- HCl on bare h-La2O3(0001), coverage 0.83 per nm², reacted: split into Cl (on La) and H (on O), 1 Cl-H bond opened: rev-vdW-DF2//r2SCAN+rVV10 (remark: not checked against measurements; other products may be lower) energy of reactive adsorption from the gas phase, negative for exothermic adsorption -1.69 eV
- SiClI2* on Si-terminated CoSi2(111): rev-vdW-DF2 adsorbate net charge from Bader charge analysis -0.12 e, ΔΦ (after minus before adsorption) at one adsorbate per 1.12 nm² 0.09 eV, highest harmonic vibrational frequency of the adsorbate 462 1/cm
- polar orthorhombic HfO2 containing Sn on 6.25% of cation sites and uncompensated V_O on 1.56% of O sites, relaxed lattice parameters and positions (zero stress), one Hf30Sn2O63 SQS, no configurational averaging: DFT-PBEsol (remark: not checked against measurements) isotropic aggregate bulk modulus, (KV + KR)/2 200 GPa, shear modulus (Voigt–Reuss–Hill average) 105 GPa
- diamond cubic silicon, substitutional Cr atom, charge 0, spin 1, about Td symmetry, nucleus: Cr with 4 Si at 2.44 to 2.45 Å, part of the defect and with the most spin: PBEsol on HSE06 geometries (remark: transition-metal guests' couplings missed their lab check; may be spin-contaminated; the orbital term is left out, and may be large) ⁵³Cr isotropic hyperfine parameter a 10.0 MHz, anisotropic hyperfine constant b of ⁵³Cr (A∥ = a + 2b) 0.00 MHz